First-principles data

We ran r2SCAN+rVV10 on rescaled rev-vdW-DF2 geometries on Zr in place of one Mo atom 5.0 Å below the Si-terminated tetragonal MoSi2(112) surface (remark: the same calculation in rev-vdW-DF2 missed its lab check on pure metals) and found that its Zr-for-Mo substitution energy vs. solid zirconium and molybdenum is 1.40 eV. We ran BEEF-vdW on rescaled rev-vdW-DF2 geometries on Ni in place of one Al atom 2.1 Å below the Al/Co-terminated CoAl(110) surface (remark: the same calculation in rev-vdW-DF2 missed its lab check on pure metals; magnetic, but relaxed without spin) and found that its substitution energy E_sub (Ni from FM bulk Ni, Al to bulk Al) is 1.69 eV and its E_seg (vs. equivalent site 4.1 Å deep, negative when this site is preferred) is -0.09 eV. We ran RPBE on rescaled rev-vdW-DF2 geometries on Al in place of one Ru atom 4.2 Å below the Ru(0001) surface (remark: the same calculation in rev-vdW-DF2 missed its lab check on pure metals) and found that its Al-for-Ru substitution energy vs. solid aluminum and ruthenium is -0.64 eV. We ran rev-vdW-DF2 on F in place of one Cu atom 1.2 Å below the Cu(110) surface (F relaxes off the site) (remark: this method missed its lab check on pure metals) and found that its formation energy of substitutional F on the Cu site relative to HF(g) − 1/2 H₂(g) and Cu(s) is 0.31 eV and its E_seg (vs. equivalent site 3.7 Å deep, negative when this site is preferred) is -1.53 eV. When Ru in place of one Al atom 4.0 Å below the Al-terminated Al3Ta(110) surface is calculated with r2SCAN+rVV10 on rescaled rev-vdW-DF2 geometries (remark: the same calculation in rev-vdW-DF2 missed its lab check on pure metals), the Ru-for-Al substitution energy vs. solid ruthenium and aluminum is 1.34 eV. When C in place of one Ti atom 4.2 Å below the TiN(100) surface (C relaxes off the site) is calculated with RPBE on rescaled rev-vdW-DF2 geometries (remark: the same calculation in rev-vdW-DF2 missed its lab check on pure metals; run without spin, though it may be magnetic), the substitution energy of C for Ti (C referenced to gas-phase CH₄ minus 2 H₂, Ti to solid Ti) is 8.18 eV. We ran r2SCAN+rVV10 on rescaled rev-vdW-DF2 geometries on one Ag atom filling a single Ni vacancy 0.5 Å beneath the Ni/Si-terminated (111) facet of NiSi (indices refer to a cell with b < a < c) (remark: the same calculation in rev-vdW-DF2 missed its lab check on pure metals) and found that its formation energy of substitutional Ag on the Ni site, referenced to solid Ag and ferromagnetic solid Ni is 1.05 eV and its E_seg (vs. equivalent site 4.0 Å deep, negative when this site is preferred) is -1.46 eV. When a single N-for-Ti substitution 1.8 Å under the terminating Si plane of C54 TiSi₂(111) (lattice constants ordered a < b < c, nitrogen displaced from the site upon relaxation) is calculated with r2SCAN+rVV10 on rescaled rev-vdW-DF2 geometries (remark: the same calculation in rev-vdW-DF2 missed its lab check on pure metals; the clean surface is partly reconstructed; metastable, as the impurity lies over 1 eV lower away from the site), the E_subst for N replacing Ti, with μ(N) = E(NH₃, gas) − (3/2)E(H₂, gas) and μ(Ti) = E(solid Ti) per atom is 4.58 eV and the E_seg (vs. equivalent site 4.7 Å deep, negative when this site is preferred) is 0.00 eV. When substitutional Sb at a lattice site 0.7 Å below the stepped Rh(211) surface is calculated with r2SCAN+rVV10 on rescaled rev-vdW-DF2 geometries (remark: the same calculation in rev-vdW-DF2 missed its lab check on pure metals; the slab may have a lower magnetic state), the E_subst for Sb replacing Rh, with μ(Sb) = E(SbH₃, gas) − (3/2)E(H₂, gas) and μ(Rh) = E(solid Rh) per atom is -3.57 eV and the E_seg (vs. equivalent site 4.5 Å deep, negative when this site is preferred) is -1.91 eV. We ran BEEF-vdW on rescaled rev-vdW-DF2 geometries on one tungsten atom incorporated on the cobalt sublattice of CoSi₂ at 0.7 Å below the silicon-terminated (111) face (remark: the same calculation in rev-vdW-DF2 missed its lab check on pure metals; the thin clean slab is slightly more stable with its upper planes slid) and found that its formation energy of substitutional W on the Co site, referenced to solid W and ferromagnetic solid Co is 1.93 eV and its E_seg (vs. equivalent site 3.8 Å deep, negative when this site is preferred) is -0.54 eV. When the Co/Si-terminated CoSi(100) slab with As substituted for one of its top-layer Si atoms is calculated with BEEF-vdW on rescaled rev-vdW-DF2 geometries (remark: the same calculation in rev-vdW-DF2 missed its lab check on pure metals; the clean slab may be magnetic), the E_subst for As replacing Si, with μ(As) = E(AsH₃, gas) − (3/2)E(H₂, gas) and μ(Si) = E(solid Si) per atom is -0.81 eV. We ran rev-vdW-DF2 on one Ti-for-Al substitution 5.4 Å deep in Al₃Ti(110) with Al termination (remark: this method missed its lab check on pure metals) and found that its Ti-for-Al substitution energy vs. solid titanium and aluminum is 0.78 eV. When S in place of one Rh atom 4.3 Å below the Al/Rh-terminated RhAl(110) surface is calculated with RPBE on rescaled rev-vdW-DF2 geometries (remark: the same calculation in rev-vdW-DF2 missed its lab check on pure metals), the energy to replace one rhodium atom with sulfur, using gaseous H₂S minus H₂ as the source and solid rhodium as the sink is 4.12 eV. When Au on Ti's site in amorphous Ti42C17N41 (mean over sites) is calculated with RPBE on r2SCAN geometries (remark: not checked against measurements; a learned potential made the glass), the E_sub (vs. bulk Au and bulk Ti) is 4.95 eV. When one Mg atom filling a monovacancy 2.3 Å beneath the Pt(111) surface is calculated with RPBE on rescaled rev-vdW-DF2 geometries (remark: the same calculation in rev-vdW-DF2 missed its lab check on pure metals), the Mg-for-Pt substitution energy vs. solid magnesium and platinum is -2.70 eV and the E_seg (vs. equivalent site 4.6 Å deep, negative when this site is preferred) is -0.23 eV. When one S-for-Si substitution 4.2 Å deep in TaSi₂(10-12) with Si termination is calculated with BEEF-vdW on rescaled rev-vdW-DF2 geometries (remark: the same calculation in rev-vdW-DF2 missed its lab check on pure metals), the energy to replace one silicon atom with sulfur, using gaseous H₂S minus H₂ as the source and solid silicon as the sink is 0.91 eV.